With PBEsol on HSE06 geometries, we obtain for a Ga–Ga defect pair (Ga$_\text{Mg}$–Ga$_\text{Mg}$) in B1 MgO (charge -1, spin 1/2, about C2h symmetry, nucleus: Mg with 6 O at 2.01 to 2.12 Å, 4.45 Å from the atom with the most spin, mean of 2 alike) (remark: this charge is never the stable one) a ²⁵Mg quadrupolar coupling constant C$_Q$ of -4.94 MHz and a spin-up minus spin-down electron count in the atom's Voronoi cell of 0.004 electrons.

With hybrid DFT (HSE06), we obtain for a Mg–F defect pair (Mg$_\text{Al}$–F$_\text{O}$) in α-Al$_2$O$_3$ (charge -1, spin 1/2, about C1 symmetry, nucleus: Mg with 1 F at 1.94 Å and 5 O at 1.95 to 2.16 Å, part of the defect, 3.49 Å from the atom with the most spin) (remark: this charge is never the stable one) a ²⁵Mg quadrupolar coupling constant C$_Q$ of 7.47 MHz, an EFG asymmetry (V$_{xx}$ − V$_{yy}$)/V$_{zz}$ of 0.68, a spin-up minus spin-down electron count in the atom's Voronoi cell of 0.051 electrons, a spin-up minus spin-down s occupation in the atom's PAW sphere of 0.005 electrons, an integrated p spin density inside the atomic PAW sphere of 0.004 electrons and a d-projected spin magnetization within the atom's PAW sphere of 0.001 electrons.